Computed values

Q: What does r2SCAN+rVV10, against HSE06's band edges give for Al_{i} in BiIn3S4 in Cc?
A: The deepest defect energy level (above the VBM or below the CBM, whichever is closer) is 0.21 eV.

Q: What does r2SCAN+rVV10 give for ordered ZnTe0.2S0.8 in R3m?
A: The shallow-donor binding energy in the hydrogenic effective-mass approximation is 31.3 meV, the aB* of a hydrogen-like donor is 25.1 Å and the static dielectric constant for point-charge screening is 9.2.